HSE06 predicts that Mg occupying one Hf site in a monoclinic HfO2(010) stack with Mo(110) top and bottom electrodes and extra O at an areal density of 5.6 nm⁻² (distance to the outermost electrode plane 10.6 Å, interface 2, in HfO2 (monoclinic), coordination 7 O, sheet density 9.4×10¹³ cm⁻²) (remark: one site in one model) has a formal charge state of the defect at the electrode's E_F of -2 e, a Bader charge transfer from defect to electrode, in electrons gained by the electrode of -0.83, a shortest interatomic distance from the Mg atom to a bonded neighbor, O of 2.010 Å and a q_B(Mg), the net Bader charge of 1.77 e.